Simulation summary

[r2SCAN] Na2Zn3SiAs4 (Pm): net magnetic moment μ = 0.00 μ_B/atom
[r2SCAN] FeTi2S4 (Fd-3m): net magnetic moment μ = 0.29 μ_B/atom
[r2SCAN] Y3Sc2In3 (P63/mcm): net magnetic moment μ = 0.11 μ_B/atom
[r2SCAN] CsKAu (Cmcm): net magnetic moment μ = 0.00 μ_B/atom
[r²SCAN+D4] nitronium nitrate (N2O5): net magnetic moment μ = 0.00 μ_B/atom
[PBE] YMg3Pd2 (P6/mmm): net magnetic moment μ = 0.00 μ_B/atom
[r2SCAN] Cs2Te2O5 (Amm2): net magnetic moment μ = 0.00 μ_B/atom
[rev-vdW-DF2] ThRh2Si2 (I4/mmm): net magnetic moment μ = 0.00 μ_B/atom
[LDA] Ba2ZnH6 (Fm-3m): net magnetic moment μ = 0.00 μ_B/atom
[r²SCAN+rVV10] Pd2Hg (I41/amd): net magnetic moment μ = 0.00 μ_B/atom
[r²SCAN+rVV10] MoS2 (C2/m): net magnetic moment μ = 0.00 μ_B/atom
[r2SCAN] Cs3HgCl5 (I4/mcm): net magnetic moment μ = 0.00 μ_B/atom
[r²SCAN+rVV10] Ag2SeI6 (C2/m): net magnetic moment μ = 0.00 μ_B/atom
[r2SCAN] ThScPbBi (R3m): net magnetic moment μ = 0.00 μ_B/atom
[PBE] FePd2Cu (I4/mmm): net magnetic moment μ = 0.95 μ_B/atom
[r2SCAN] LaCuGe2 (Cmcm): net magnetic moment μ = 0.00 μ_B/atom
[HSE06] BiCdO2I (P21/m): net magnetic moment μ = 0.00 μ_B/atom
[r2SCAN] VFeP (Pnma): net magnetic moment μ = 0.00 μ_B/atom
[optB86b-vdW] CuPdTe3 (R3m): net magnetic moment μ = 0.00 μ_B/atom
[r²SCAN+rVV10] Au3ScCl6 (P-31c): net magnetic moment μ = 0.00 μ_B/atom
[r2SCAN] hexagonal BaCl2: net magnetic moment μ = 0.00 μ_B/atom
[r2SCAN] Rb3Au4 (Ia-3d): net magnetic moment μ = 0.00 μ_B/atom
[PBE] LiCaCu4 (P-6m2): net magnetic moment μ = 0.00 μ_B/atom
[r²SCAN+rVV10] MnPtO3 (R3c): net magnetic moment μ = 0.00 μ_B/atom
[r2SCAN] Cs3AlCl6 (Fm-3m): net magnetic moment μ = 0.00 μ_B/atom
[r²SCAN+rVV10] LaLuTe4 (P4mm): net magnetic moment μ = 0.00 μ_B/atom
[r2SCAN] Ba2Ga2H9F (R3): net magnetic moment μ = 0.00 μ_B/atom
[r2SCAN] orthorhombic MgSiN2 (Pna21): net magnetic moment μ = 0.00 μ_B/atom
[r2SCAN] Li3Cu3Nb2S8 (I213): net magnetic moment μ = 0.00 μ_B/atom
[r²SCAN+rVV10] Cs2TlScF6 (Fm-3m): net magnetic moment μ = 0.00 μ_B/atom
[r²SCAN+rVV10] Cs2NbOCl5 (I4mm): net magnetic moment μ = 0.00 μ_B/atom
[r²SCAN+rVV10] NaPa3O8 (Cmmm): net magnetic moment μ = 0.00 μ_B/atom